Calculated properties

Q: What does r2SCAN+U give for Li3FeCr2O6 [C2/m]?
A: The D_calc is 4.32 g/cm3 and the E_compound − E_competing phases is 9 meV atom⁻¹.

Task: estimate the r2SCAN+U result for orthorhombic iron(III) molybdate.
Answer: D_calc 3.49 g/cm3 and E_compound − E_competing phases -12 meV atom⁻¹

Task: estimate the DFT (r2SCAN) result for ZrMnSi [Pnma].
Answer: D_calc 6.10 g/cm3 and cohesive energy (E_coh) 5.23 eV per atom

Task: estimate the DFT (r2SCAN) result for ilmenite-type CoMnO3.
Answer: D_calc 5.68 g/cm3, E_compound − E_competing phases -2 meV atom⁻¹ and cohesive energy (E_coh) 5.03 eV per atom

Task: estimate the DFT (r2SCAN) result for TiNbB3 [Cmcm].
Answer: D_calc 5.93 g/cm3, E_compound − E_competing phases 19 meV atom⁻¹, cohesive energy (E_coh) 6.93 eV per atom and density of states at the Fermi energy 0.15 per eV per atom

Task: estimate the DFT (r2SCAN) result for gamma-lithium iodate.
Answer: D_calc 4.24 g/cm3, E_compound − E_competing phases -64 meV atom⁻¹ and cohesive energy (E_coh) 3.27 eV per atom
Experimentally, LiIO3 (P63) has a density of 4.502 g/cm³ (305 K).

Task: estimate the DFT (r2SCAN) result for Y2SbO2 [I4/mmm].
Answer: D_calc 5.61 g/cm3, E_compound − E_competing phases -20 meV atom⁻¹, cohesive energy (E_coh) 6.27 eV per atom and density of states at the Fermi energy 0.13 per eV per atom

Task: estimate the DFT (r2SCAN) result for TiFeSb [F-43m].
Answer: D_calc 6.93 g/cm3, E_compound − E_competing phases 21 meV atom⁻¹, cohesive energy (E_coh) 4.31 eV per atom and density of states at the Fermi energy 0.40 per eV per atom

Q: What does r2SCAN+U give for Rb4CuSi2O7 [P-1]?
A: The D_calc is 3.68 g/cm3 and the E_compound − E_competing phases is -2 meV atom⁻¹.

Task: estimate the DFT (r2SCAN) result for Hf5TiC6 [C2/m].
Answer: D_calc 11.55 g/cm3, E_compound − E_competing phases 29 meV atom⁻¹, cohesive energy (E_coh) 7.89 eV per atom and density of states at the Fermi energy 0.12 per eV per atom

Task: estimate the DFT (r2SCAN) result for Sc3As2S [Immm].
Answer: D_calc 4.47 g/cm3, E_compound − E_competing phases -6 meV atom⁻¹ and density of states at the Fermi energy 0.28 per eV per atom

Q: What does r2SCAN+U give for AgMnAs2O7 [C2]?
A: The D_calc is 5.09 g/cm3 and the E_compound − E_competing phases is 24 meV atom⁻¹.

Q: What does DFT (r2SCAN) give for Ba(BF4)2 [C2/m]?
A: The D_calc is 3.73 g/cm3, the E_compound − E_competing phases is -87 meV atom⁻¹ and the cohesive energy (E_coh) is 5.45 eV per atom.

Task: estimate the DFT (r2SCAN) result for ZrAl4C4 [P-3m1].
Answer: D_calc 3.86 g/cm3, E_compound − E_competing phases 18 meV atom⁻¹, cohesive energy (E_coh) 6.01 eV per atom and density of states at the Fermi energy 0.14 per eV per atom

Q: What does r2SCAN+rVV10 give for beta-SeO2 [Pmc21]?
A: The D_calc is 4.41 g/cm3, the E_compound − E_competing phases is -194 meV atom⁻¹ and the cohesive energy (E_coh) is 3.55 eV per atom.
As measured, SeO2 (selenolite, tetragonal, P42/mbc) has a density of 4.161 g/cm³ (299 K, X-ray diffraction).

Q: What does DFT (r2SCAN) give for AgZnGaTe3 [Cm]?
A: The D_calc is 5.77 g/cm3, the E_compound − E_competing phases is 17 meV atom⁻¹ and the cohesive energy (E_coh) is 2.73 eV per atom.

Task: estimate the DFT (r2SCAN) result for Ti4PdCu [P4/mmm].
Answer: D_calc 6.41 g/cm3, E_compound − E_competing phases 9 meV atom⁻¹, cohesive energy (E_coh) 4.73 eV per atom and density of states at the Fermi energy 0.43 per eV per atom

Task: estimate the r2SCAN+rVV10 result for La3Pt3Bi4 [I-43d].
Answer: D_calc 11.56 g/cm3, E_compound − E_competing phases 10 meV atom⁻¹, cohesive energy (E_coh) 5.12 eV per atom and density of states at the Fermi energy 0.769 per eV per atom

Q: What does DFT (r2SCAN) give for Co3ZnGa2 [P6/mmm]?
A: The D_calc is 7.43 g/cm3, the E_compound − E_competing phases is 75 meV atom⁻¹, the cohesive energy (E_coh) is 3.63 eV per atom and the density of states at the Fermi energy is 0.50 per eV per atom.

Q: What does DFT (r2SCAN) give for CdSiS3 [Pc]?
A: The D_calc is 3.24 g/cm3, the E_compound − E_competing phases is 70 meV atom⁻¹ and the cohesive energy (E_coh) is 3.64 eV per atom.

Q: What does r2SCAN+U give for hafnium(IV) silicate (HfSiO4) [I41/amd]?
A: The D_calc is 6.95 g/cm3 and the E_compound − E_competing phases is -40 meV atom⁻¹.
Experimentally, HfSiO4 (I41/amd) has a density of 7 g/cm³ (tetragonal, 298 K).

Q: What does DFT (PBEsol) give for Ag2Au3 [P4/m]?
A: The D_calc is 15.92 g/cm3, the E_compound − E_competing phases is 0 meV atom⁻¹ and the density of states at the Fermi energy is 0.25 per eV per atom.

Task: estimate the r2SCAN+U+rVV10 result for Ba2Cu2O5 [Pna21].
Answer: D_calc 5.49 g/cm3 and E_compound − E_competing phases 47 meV atom⁻¹

Task: estimate the DFT (r2SCAN) result for Fe3Ni13 [P4/mmm].
Answer: D_calc 8.97 g/cm3, E_compound − E_competing phases 6 meV atom⁻¹, cohesive energy (E_coh) 4.75 eV per atom and density of states at the Fermi energy 0.75 per eV per atom

Q: What does DFT (r2SCAN) give for Ti3GaAl2 [P4/mmm]?
A: The D_calc is 4.66 g/cm3, the E_compound − E_competing phases is 9 meV atom⁻¹, the cohesive energy (E_coh) is 4.48 eV per atom and the density of states at the Fermi energy is 0.72 per eV per atom.

Task: estimate the r2SCAN+rVV10 result for Tl8S3I2 [C2/m].
Answer: D_calc 7.25 g/cm3, E_compound − E_competing phases 73 meV atom⁻¹ and cohesive energy (E_coh) 2.83 eV per atom

Task: estimate the DFT (r2SCAN) result for TiGeSi [Cmcm].
Answer: D_calc 5.42 g/cm3, cohesive energy (E_coh) 4.86 eV per atom and density of states at the Fermi energy 0.278 per eV per atom

Task: estimate the DFT (PBEsol) result for tantalum(II) oxide (TaO) [Pm-3m].
Answer: D_calc 13.33 g/cm3, E_compound − E_competing phases -11 meV atom⁻¹ and density of states at the Fermi energy 0.31 per eV per atom

Task: estimate the DFT (r2SCAN) result for Li4CdO3 [R-3m].
Answer: D_calc 4.20 g/cm3, E_compound − E_competing phases 1 meV atom⁻¹ and cohesive energy (E_coh) 3.79 eV per atom

Q: What does DFT (r2SCAN) give for Nb5S4 [I4/m]?
A: The D_calc is 6.33 g/cm3, the E_compound − E_competing phases is 12 meV atom⁻¹, the cohesive energy (E_coh) is 5.91 eV per atom and the density of states at the Fermi energy is 0.53 per eV per atom.

Q: What does optB86b-vdW give for Nb5Se2 [I4/mmm]?
A: The D_calc is 7.88 g/cm3, the E_compound − E_competing phases is 17 meV atom⁻¹ and the density of states at the Fermi energy is 0.78 per eV per atom.

Task: estimate the r2SCAN+U result for Fe2O(SO4)2 [C2/m].
Answer: D_calc 3.42 g/cm3 and E_compound − E_competing phases 5 meV atom⁻¹